{"compound": "calcium oxide (CaO)", "system": "at 4 GPa", "method": "hybrid DFT (HSE06)", "calculated smallest direct gap [eV]": 5.720, "experimental value": "CaO (NaCl structure, Fm-3m) at ambient pressure: smallest direct gap 6.88 eV (2 K, at X)"}
{"compound": "Ta6MoW3", "space_group": "Amm2, #38", "method": "HISS", "volume [Å³/atom]": 16.9}
{"compound": "Ba3CaSe4", "space_group": "P4/mmm, #123", "method": "PET-OMat-S (machine-learned potential)", "remark": "without LO-TO splitting", "top optical phonon [cm-1]": 182}
{"compound": "Mg3Rh2Au", "space_group": "Cmmm, #65", "method": "OFR2", "calculated band gap [eV]": 0.00}